DFT results

Q: What does BEEF-vdW give for intermetallic NiCu3 (Pm-3m)?
A: The net magnetization is 0.00 μ_B/atom.

Task: estimate the r2SCAN+rVV10 result for the (010) surface plane of Na3NbO4 (sodium niobium oxide) (C2/m).
Answer: ionization potential (IP) 4.49 eV

Task: estimate the HSE06 result for CdC4N2H14Br4 (P21/c).
Answer: calculated min. direct gap 4.04 eV and calculated band gap with SOC 3.89 eV

Task: estimate the r2SCAN result for intermetallic ZrWTc2 (Fm-3m).
Answer: shear modulus G 119 GPa and Young's modulus (Y) 309 GPa